Simulation summary

crystal  case  theory  remark  isotropic hyperfine coupling constant of ¹⁷⁷Hf [MHz]  axial part (A∥ − A_iso)/2 of the ¹⁷⁷Hf hyperfine tensor [MHz]
m-hafnium(IV) oxide  vacancy–barium complex (V_O–Ba_Hf), charge +1, spin 1/2, on the O site with 3 Hf at a mean 2.08 Å, about C1 symmetry, nucleus: Hf with 7 O at 2.01 to 2.27 Å, 4.07 Å from the atom with the most spin  DD-PBE0 on HSE06 geometries  this charge is never the stable one; the isotropic part lacks core polarization  4.17  1.14